Simulation summary

LaF3 (bulk) in P-3c1, etch reaction LaF3(s) + 2 iPrOH(g) → LaF(OiPr)2(g) + 2 HF(g)
functional: ωB97M-V//r²SCAN+rVV10
remark: only r2SCAN+rVV10 has a lab check's verdict
overall reaction energy per atom removed: 6.00 eV